compound & space group & case & functional & result \\
\hline
Cu3FeO3 & Pca21 & - & r²SCAN+U & bulk modulus 91 GPa \\
Ni$_9$Pt & P4/mmm & - & r2SCAN & shear modulus 102 GPa; Young's modulus 266 GPa \\
TiVAl$_4$ & P4/nmm & - & r2SCAN & magnetic moment 0.00 μB/atom \\
PtHfIrO6 & Pmn21 & - & r²SCAN+rVV10 & calculated band gap 0.00 eV \\
HgBF$_4$ & R$\bar{3}$m & - & HSE06 & calculated band gap 3.94 eV \\
Mn$_2$VS$_3$ & Pbcm & - & r²SCAN+rVV10 & magnetic moment 0.00 μB/atom \\
Au$_6$AlP$_3$ & P$\bar{1}$ & - & r²SCAN+rVV10 & density 12.03 g/cm³; energy above competing phases 123 meV/atom; cohesive energy 3.80 eV/atom; states at Fermi level 0.27 per eV per atom \\
Ti$_3$CrN & Pm$\bar{3}$m & u: 5.8, double counting: fixed, bands: r2scan, kelvin: 600 & r²SCAN+DMFT at 600 K with U = 5.8 eV and a fixed double counting, paramagnetic & paramagnet's gap by DMFT 0.0 eV; paramagnet's largest lasting local moment along one axis by DMFT 2.38 μB; largest instantaneous local moment along one axis by DMFT 3.11 μB \\
Ba$_3$MgMn$_6$Cu$_2$As$_6$Te$_2$ & Imm2 & - & HSEsol & volume 23.4 Å³/atom \\
Fe$_3$RuAl$_4$ & I4/mmm & - & r2SCAN & largest atomic moment 2.33 μB; magnetisation 0.22 T; size of the spin polarisation at Fermi level 10 %; lead of parallel spins over the best other order -30 meV per magnetic atom \\
L10 NiPd(100) surface & P4/mmm & - & r2SCAN & surface energy 1.85 J/m2 \\
ZrTiVO$_6$ & Pca2$_1$ & - & r²SCAN+U & formation energy -3.20 eV/atom \\
GdIrO$_3$ & I4/mmm & - & r2SCAN & volume 13.3 Å³/atom \\
TiVMn$_4$Al$_2$ & P4/mmm & - & r2SCAN & formation energy -0.33 eV/atom \\
Sb$_2$TeSe$_2$ & R$\bar{3}$m & - & G0W0@r²SCAN (with r²SCAN's spin-orbit coupling added) & calculated least direct gap by G0W0 with spin-orbit coupling 0.14 eV; calculated excess of the least direct gap over the band gap by G0W0 with spin-orbit coupling 0.00 eV \\
CsNa$_2$YBi$_2$ & Pbcm & - & r2SCAN & volume 39.5 Å³/atom \\
terbium iron aluminum boride TbFe₂Al₂B & P4/mmm, #123 & - & a learned potential, on a structure that the potential relaxed and DFT didn't & volume by a learned potential, on a structure that it relaxed and DFT didn't 14.15 Å³ per atom; formation energy by a learned potential, on a structure that it relaxed and DFT didn't -0.388 eV per atom; energy above rivals by a learned potential, on a structure that it relaxed and DFT didn't 27 meV per atom \\
La$_3$O$_4$ & R$\bar{3}$m & - & r2SCAN & density 6.10 g/cm³; energy above competing phases 36 meV/atom; cohesive energy 6.78 eV/atom; states at Fermi level 0.14 per eV per atom \\
Sn$_2$Ge(21$\bar{1}$) surface & C2/m & - & r2SCAN & surface energy 0.78 J/m2 \\
BaMg2Sn & I4/mmm & - & r2SCAN & magnetic moment 0.00 μB/atom \\
Li$_7$Mn$_9$Rh$_7$O$_{32}$ & R3m & element: Li & HSE06 & mean binding energy of the Li 4.82 eV; mean voltage for removing all the Li 4.82 V; swelling with the Li, against the emptied crystal -0.1 %; calculated band gap with all the Li removed 1.36 eV \\
CsNa$_3$S$_{10}$(101) surface & P2$_1$/c & - & r2SCAN & surface energy 0.20 J/m2 \\
FeCo$_5$Pd$_2$N$_2$ & I4/mmm & - & r2SCAN & formation energy -0.05 eV/atom \\
Y$_2$MoN$_3$ & Cmcm & - & r2SCAN & density 6.61 g/cm³; energy above competing phases 233 meV/atom; cohesive energy 6.00 eV/atom \\